Simulation summary

HSE06 run on BiS2 (C2/m) finished: calculated least direct gap = 1.73 eV
HSE06 run on Zn2Pt2SnO8 (Pnnm) finished: calculated least direct gap = 3.55 eV
HSE06 run on MgZn2NF3 (P4/mmm) finished: calculated least direct gap = 4.40 eV
r2SCAN+U+rVV10 run on gamma-FeO(OH) (Cmc21) finished: calculated least direct gap = 2.36 eV
HSE06 run on La4Ga6O15 (Ima2) finished: calculated least direct gap = 4.73 eV
HSE06 run on LiAlW2N4 (Pnnm) finished: calculated least direct gap = 2.34 eV, calculated band gap with spin-orbit coupling = 1.29 eV
HSE06 run on CaCdZnSb2 (P3m1) finished: calculated least direct gap = 0.56 eV
HSE06 run on K4GeTe4 (P-43n) finished: calculated least direct gap = 2.48 eV
HSE06 run on Ag2Al2Se3S (C2) finished: calculated least direct gap = 2.50 eV
HSE06 run on HgGa4P4Se (R3m) finished: calculated least direct gap = 1.63 eV
HSE06 run on HfZrO4 (P-4m2) finished: calculated least direct gap = 6.06 eV, calculated band gap with spin-orbit coupling = 5.97 eV
HSE06 run on calcite-type GaBO3 finished: calculated least direct gap = 6.26 eV
HSE06 run on cubic ZnTe finished: calculated least direct gap = 2.32 eV; vs lab value: band gap = 2.26 eV (bulk)
HSEsol run on CuZn2Te2I (P3m1) finished: calculated least direct gap = 2.20 eV, density = 5.75 g/cm³, energy above competing phases = 15 meV/atom
HSE06 run on Rb11Bi5O12 (Cm) finished: calculated least direct gap = 2.06 eV
HSE06 run on GaSbS (Pbam) finished: calculated least direct gap = 1.67 eV